r2SCAN+U+rVV10 gives MgNiO3 [R-3, No. 148] a minimum CB to CB+1 separation ΔE_min around the CBM of 0.01 eV, a m*e along the lightest axis of 4.65 m0, an effective electron mass mn* in the direction of largest mass of 6.56 m0, a magnitude of the exchange splitting of the conduction band edge of 0.00 eV, a vertical energy gap from the conduction band edge to the next band up of 0.32 eV and a smallest separation ΔE_min to the next band for near-edge hole states of 0.00 eV.

r2SCAN predicts that ScZr3C4 [Pm-3m, No. 221] has a total magnetic moment per atom of 0.00 Bohr magnetons per atom.

r2SCAN predicts that TiWO4 [P2_1/m, No. 11] has a total magnetic moment per atom of 0.00 Bohr magnetons per atom.

r2SCAN predicts that the GdFeNi4 (131) surface [Cmmm, No. 65] has a work function φ of 4.01 eV.